Simulation summary

## zinc-blende InP, pair made of antisite phosphorus on the indium sublattice and a cadmium substitutional on indium, charge state +1
r2SCAN meta-GGA results
remark: such values missed their lab check, which had only other elements; one k-point can split like atoms by about 0.3 eV
initial-state ΔBE(P 2p) vs. defect-free crystal (single atom at r = 4.1 Å from defect center): 1.12 eV
initial-state ΔBE(P 2p) vs. defect-free crystal (single atom at r = 4.4 Å from defect center): -0.12 eV
initial-state ΔBE(In 3d) vs. defect-free crystal (single atom at r = 4.6 Å from defect center): 0.44 eV
initial-state In 3d core-level binding-energy shift relative to the perfect crystal, averaged over 4 atoms 5.5 Å from the defect center: 0.46 eV

## zinc-blende GaP, lithium substitutional on gallium, charge state -2
r2SCAN meta-GGA results
remark: such values missed their lab check, which had only other elements; one k-point can split like atoms by about 0.3 eV
initial-state P 2p core-level binding-energy shift relative to the perfect crystal, averaged over 4 atoms 2.3 Å from the defect center: -1.40 eV
initial-state Ga 2p core-level binding-energy shift relative to the perfect crystal, averaged over 11 atoms 3.8 Å from the defect center: -0.69 eV